Calculated properties

ordered Si₀.₅Ge₀.₅ (Pmma, #51), (1 0 0) surface, 7.9 Å film with H-terminated surfaces
functional: GGA-PBE
surface energy referenced to the bulk and molecular H₂: 0.230 J m-2